{"compound": "Co₄Mn₃Pb", "space_group": "P4/mmm", "method": "WC", "computed band gap [eV]": 0.00}
{"compound": "Hf2Co3Ga", "space_group": "R-3m", "method": "PBEsol", "computed band gap [eV]": 0.00}
{"compound": "AsLiMgO₄", "space_group": "I4̄", "method": "HSE06", "computed band gap [eV]": 5.92}
{"compound": "Ta4AlW5", "space_group": "P4/mmm", "method": "PBEsol", "computed band gap [eV]": 0.00}
{"compound": "Ni₄Se", "space_group": "I4̄2m", "system": "using the Pd₄Se cell parameters", "method": "PBEsol", "computed band gap [eV]": 0.00}
{"compound": "MgSe₂Te₂Zn₃", "space_group": "Cmmm", "method": "optB88-vdW", "computed band gap [eV]": 0.00}
{"compound": "BC2V6", "space_group": "R-3", "system": "-1% biaxial strain in the (0001) plane", "method": "PBEsol+DMFT", "computed band gap [eV]": 0.00}
{"compound": "B₄Mn₃", "space_group": "Immm", "system": "-2.4% biaxial strain parallel to (100)", "method": "r2SCAN", "computed band gap [eV]": 0.00, "measured": "unstrained B4Mn3 (Immm): band gap 0 eV (metallic, no gap)"}
{"compound": "HfMn₂Ni₉", "space_group": "P4/mmm", "system": "under uniaxial strain of -1.5% in the [100] direction", "method": "r2SCAN", "computed band gap [eV]": 0.00}
{"compound": "Ag₃PSe₄", "space_group": "Pmn2₁", "method": "HSE12", "computed band gap [eV]": 1.78}
{"compound": "Li₂NiSr", "space_group": "Cmcm", "method": "HSE06", "computed band gap [eV]": 0.00}
{"compound": "Sb₄SiTe₇", "space_group": "P3̄m1", "system": "+2.4% biaxial strain in (0001), no Poisson relaxation", "method": "HSE12s", "computed band gap [eV]": 0.54}
{"compound": "C₂₀H₂₀S₂", "space_group": "P1̄", "system": "at a pressure of 2 GPa", "method": "HISS", "computed band gap [eV]": 3.43}
{"compound": "NbNi₂Si₂Ta", "space_group": "Pmn2₁", "system": "at a pressure of 12 GPa", "method": "r2SCAN+SOC", "computed band gap [eV]": 0.00}
{"compound": "CaF₆MnZn", "space_group": "P312", "method": "HSE06", "computed band gap [eV]": 4.80}
{"compound": "Ag₄C₄N₄STe₃", "space_group": "Pm", "system": "+4.5% biaxial strain parallel to (001)", "method": "HSE06", "computed band gap [eV]": 2.66}